Simulation summary

Calculations on interstitial hydrogen in low-density amorphous InGaZnO<sub>4</sub> (5.53 g/cm³) (mean over 6 sites with 1 In + 1 Zn around the site, Fermi level at the conduction band minimum, against ½H2) with HSE06 (remark: a learned potential made the glass; not checked against measurements) yield a defect formation energy ΔE<sub>f</sub>(q = -1) with q = -1 limited to hydride geometries of 0.79 eV. With rev-vdW-DF2, we obtain for atomic H adsorbed on Ru(0001) precovered with 5.9 CH3 per nm² (1.02 nm² cell) (remark: this method missed its lab check on clean surfaces) a formation energy w.r.t. H<sub>2</sub> gas of -0.55 eV and an adsorption energy relative to that on the clean surface (positive = destabilized) of 0.07 eV. With optB88-vdW//rev-vdW-DF2, we obtain for SiBrCl on Si-terminated hexagonal MoSi<sub>2</sub>(10-11) (remark: the same calculation in rev-vdW-DF2 missed its lab check; some starts fell apart, so it may be short-lived) a reaction energy of formation from gaseous HCl, SiH<sub>4</sub>, HBr and H<sub>2</sub> of -2.67 eV. With rev-vdW-DF2, we obtain for CF<sub>3</sub>C(O)<sub>2</sub>CHC(CF<sub>3</sub>)O adsorbed on the Ir(211) surface (remark: this method missed its lab check) a reaction energy of formation from gaseous H<sub>2</sub>O, CH<sub>4</sub>, HF and H<sub>2</sub> of 8.51 eV. Calculations on the nitrogen-on-oxygen substitutional defect in amorphous indium-gallium-zinc oxide (In:Ga:Zn molar ratio of 5:1:6) (in place of an O atom that was bonded to Zn at 2.02 and 2.03 Å and In at 2.17 and 2.19 Å, Fermi level at the bottom of the conduction band, with 1/2 N<sub>2</sub> and 1/2 O<sub>2</sub> as references) with DD-PBE0 (remark: a learned potential made the glass; not checked against measurements, and a related check on crystals missed; one site in one model) yield a formation energy in charge state +1 of 5.42 eV and a formation energy in charge state -1 of 4.06 eV. With r2SCAN+rVV10//rev-vdW-DF2, we obtain for CCHCHCHC(ads) on Al-terminated CuAl<sub>2</sub>(001), θ phase (remark: the same calculation in rev-vdW-DF2 missed its lab check) a formation energy referenced to gas-phase CH<sub>4</sub> and H<sub>2</sub> of 6.73 eV. With RPBE//rev-vdW-DF2, we obtain for atomic H adsorbed on Ni/Si-terminated NiSi(111) precovered with 2.6 H per nm² (cell cross-section 1.54 nm^2) (remark: the same calculation in rev-vdW-DF2 missed its lab check on clean surfaces; the layer rearranges into a higher form than its reference, and a lower one may exist) a formation energy w.r.t. H<sub>2</sub> gas of -0.09 eV. Calculations on an O vacancy near an interface of the Hf<sub>0.5</sub>Zr<sub>0.5</sub>O<sub>2</sub>/SiO<sub>2</sub>/Si(001) stack (0.1 Å into the amorphous Hf0.5Zr0.5O2 from interface 3, the second interface of SiO2 with Hf0.5Zr0.5O2, at a site bonded to 1 Si + 1 Zr, Fermi level at the VBM of Si, against O2 molecules) with HSE06 (remark: one site in one model; a lower structure may be missing; not checked against measurements) yield a defect formation energy in charge state +2 of 6.13 eV. Calculations on interstitial O in a non-crystalline In-Ga-Zn mixed oxide (In:Ga:Zn = 1:3:6 by moles of metal) (at a site where it rests at charge 0 as a peroxide ion, with O bonded to Zn at 2.04 Å, In at 2.27 Å, Zn at 2.34 Å, and O bonded to Zn at 1.99 Å, Zn at 2.12 Å, Fermi level at the conduction band minimum, against ½O2) with DD-PBE0 (remark: a learned potential made the glass; not checked against measurements, and a related check on crystals missed; one site in one model) yield a formation energy in charge state 0 of 0.98 eV and a formation energy in charge state -2 of -2.07 eV. Calculations on CH<sub>3</sub>C(CH<sub>2</sub>)(CH<sub>3</sub>)NH<sub>2</sub> adsorbed on the Mo/N-terminated (001) surface of β-Mo<sub>2</sub>N with r2SCAN+rVV10//rev-vdW-DF2 (remark: the same calculation in rev-vdW-DF2 missed its lab check) yield a ΔE<sub>form</sub> with CH<sub>4</sub>, NH<sub>3</sub> and H<sub>2</sub> gases as the energy reference of 1.44 eV. Calculations on interstitial O in a non-crystalline In-Ga-Zn mixed oxide (In:Ga:Zn = 3:1:1 by moles of metal) (at a site where it rests at charge 0 as a peroxide ion, with O bonded to Zn at 1.97 Å, Ga at 2.04 Å, and O bonded to In at 2.09 Å, In at 2.19 Å, Fermi level at the conduction band minimum, against ½O2) with r2SCAN (remark: a learned potential made the glass; not checked against measurements, and a related check on crystals missed; one site in one model) yield a formation energy in charge state 0 of 0.57 eV and a formation energy in charge state -2 of -0.02 eV. With HSE06, we obtain for oxygen vacancy (V_O) close to the interface between amorphous HfO<sub>2</sub> and amorphous InGaZnO<sub>4</sub> (0.8 Å into the amorphous HfO2 from interface 1, at a site bonded to 1 Ga + 2 Hf + 1 Zn, Fermi level at the VBM of amorphous InGaZnO4, against O2 molecules) (remark: one site in one model; includes a wider rearrangement of the stack; not converged with the cell's size; not checked against measurements) a defect formation energy in charge state +1 of 0.74 eV and a defect formation energy in charge state 0 of 3.99 eV. Calculations on TiCpCl2 adsorbed on Si-terminated C54-TiSi2(111) precovered with 18.4 Si per nm² (1.36 nm² cell) with optB88-vdW//rev-vdW-DF2 (remark: the same calculation in rev-vdW-DF2 missed its lab check on clean surfaces; the surface itself rearranges; the layer rearranges into a lower form than its reference; an adsorbed state may be short-lived; the layer is metastable) yield an E<sub>form</sub> using solid Ti and CH<sub>4</sub>, HCl and H<sub>2</sub> gases as references of 0.00 eV and an adsorption energy relative to that on the clean surface (positive = destabilized) of -1.05 eV. Calculations on the fluorine-on-oxygen substitutional defect in amorphous indium-gallium-zinc oxide (In:Ga:Zn molar ratio of 1:3:2) (on a threefold O site with Ga neighbors at 1.85, 1.87 and 1.89 Å in the pristine host, Fermi energy at the conduction band edge, with respect to ½F<sub>2</sub> and ½O<sub>2</sub>) with r2SCAN (remark: a learned potential made the glass; not checked against measurements; one site in one model) yield a formation energy in charge state +1 of 0.83 eV. With HISS, we obtain for interstitial F in a non-crystalline In-Ga-Zn mixed oxide (In:Ga:Zn = 2:3:1 by moles of metal) (site occupied as fluoride at defect charge -1, F sitting 2.06 and 2.27 Å from two Ga cations and 2.16 Å from one In, electron chemical potential at the CBM, ½F<sub>2</sub> reference state) (remark: a learned potential made the glass; not checked against measurements; one site in one model) a formation energy in charge state -1 of -3.93 eV. With rev-vdW-DF2, we obtain for atomic C adsorbed on N-terminated ε-TaN(10-11) (remark: this method missed its lab check) a formation energy referenced to gas-phase CH<sub>4</sub> and H<sub>2</sub> of 1.76 eV.